Simulation summary

- Cd2MnS3 in Imm2, (010) surface, 6.0 Å film: DFT (PBEsol) specific surface energy 0.47 J/m^2
- CoCu2Au3In6 in P2/m: SevenNet-0 (machine-learned potential) E_f -0.07 eV/atom
- TaNbN2 (tantalum niobium nitride) in No. 187, neutral Ta vacancy defect (VTa), 36-site supercell, all Δμ = 0 relative to the elemental phases: r2SCAN meta-GGA (remark: doubtful: it includes the strain energy of another functional's geometry) formation energy 3.32 eV
- rutile GeO2 in P42/mnm: DFT-LDA theoretical band gap 1.38 eV [lab value: band gap = 4.68 eV (rutile)]
- LiGaS2 (lithium gallium sulfide) in No. 160, neutral Li vacancy defect (VLi), 28-atom supercell: PBE+D3 M_tot per cell 1 Bohr magnetons, largest local magnetic moment (spin contribution) 0.268 Bohr magnetons
- In2GaAl2As5 (indium gallium aluminum arsenide) in No. 160: DFT (PBE) elastic stiffness c44 28.13 GPa
- ZrTaIr2Si2 in Pmn21: DFT (PBEsol) E_f -1.01 eV/atom
- NaLiNb2O6 (sodium lithium niobium oxide) in No. 146, neutral antisite Nb on the Li sublattice (NbLi), 40-atom supercell: DFT (PBE) (remark: doubtful) largest local magnetic moment (spin contribution) 0.968 Bohr magnetons